A (001)-oriented surface of rock-salt MgO (6.3-Å-thick slab) was studied in PBE, where its surface formation energy equals 0.95 J/m². Measurements on it find a surface energy of 1.2 J/m² ((001) face, extrapolated to 0 K, cleavage or contact angle). Pb2TeSe (P4/mmm) was studied in PET-MAD-S 1.6 (machine-learned potential), where its atomic volume equals 32.5 Å3/atom. Within PBE, a neutral P vacancy in MnP-type PW (32-atom host supercell, P-rich regime) is found to have a formation energy of 3.03 eV. SSeTeZn3 (P3m1) (with +0.75% equibiaxial strain parallel to (0001) in the ordered crystal's frame) was studied in PW91, where its computed largest eigenvalue gap in the neighborhood of the Fermi level equals 0.348 eV and its computed HOMO-LUMO gap equals 0.348 eV. Within PBE, a (010)-oriented surface of Al2As2GaP (Imm2) (18.0-Å-thick slab) is found to have a mean distance to the closest neighbouring atom of 2.413 Å, a slab thickness between the outermost nuclei of 16.50 Å and a minimum interatomic distance of 2.353 Å. Within PBEsol, a neutral O interstitial in Zr3Cu2Zn (Fd-3m) (24-atom cell) is found to have a density of states within about 0.4 eV of the Fermi energy of 0.942 states/eV per atom. Within LDA, a (010)-oriented surface of magnesium vanadium oxide (MgV2O6) (C2/m) (6.9-Å-thick slab) is found to have a computed smallest direct gap of 2.635 eV. Within PBE, CoRu7Ge4Si4 (P1) (far pair) is found to have a total magnetization of the cell of 2.023 μB and a highest spin moment of any atom of 0.817 μB. A (100)-oriented surface of MnP-type NiSi (Pnma) (7.6-Å-thick slab) was studied in LDA, where its electronic DOS g(EF) equals 0.571 states/eV per atom. Within PET-OMAD-S (machine-learned potential), a (0001)-oriented surface of aluminum oxide (Al2O3) (P3121) (8.3-Å-thick slab) is found to have a surface formation energy of 1.48 J/m². In the lab, Al2O3 (phase not stated) shows a mean surface energy of 0.905 J/m² (polycrystal). Within optB88-vdW, the (010) surface of HfMoAs4 (Cm) (10.1 Å film) is found to have an E_vac − EF of 4.65 eV. Within PBE, a (11-20)-oriented surface of CCdSeZr (P3m1) (4.0-Å-thick slab) is found to have a surface formation energy of 0.54 J/m². ordered Sb0.5PAs0.5Ga (Imm2) was studied in PBE, where its unit cell dimension a equals 3.919 Å, its unit-cell edge length b equals 14.11 Å, its lattice constant c equals 5.169 Å, its density ρ equals 4.626 g/cc, its mean distance to the closest neighbouring atom equals 2.471 Å and its minimum interatomic distance equals 2.361 Å. A (10-11)-oriented surface of In (R-3m) (5.8-Å-thick slab) was studied in PBE, where its E_vac − EF equals 3.96 eV. Experimentally, In (tetragonal, I4/mmm) has a work function of 4.12 eV. Within WC, an Al-for-Si substitution (next to 4 Ge) in CGe2Si3 (I-4m2) (16.7% Al doping) (remark: doubtful) is found to have a density of states within about 0.4 eV of the Fermi energy of 0.209 states/eV per atom. Within GLLB-SC, a sheet of BrFN2Ti2 (Pmm2) (1L) is found to have a computed energy gap of 1.69 eV.